Calculated properties

compound	case	method	remark	¹¹⁵In nuclear quadrupole coupling constant (C_Q) [MHz]
amorphous InGaZnO4	In atom (bonded to 5 O; to 6 O without the defect; 2.19 Å from the defect) at an O vacancy (charge +2; the missing O was bonded to 3 In and 1 Zn; nearest metals Zn at 1.7 Å, In at 2.2 Å, In at 2.3 Å, Ga at 3.1 Å and Ga at 3.3 Å)	LAK on r2SCAN geometries	such values missed their lab check, which had only other elements; a learned potential made the glass; includes a lasting rearrangement of the glass; the sign means little, as η is near 1	226